First-principles data

## triclinic TiZrHf2O8 (P1)
PBE results
E_mix (ref. HfZrO4 and HfTiO4, both Pc): 11.25 meV/atom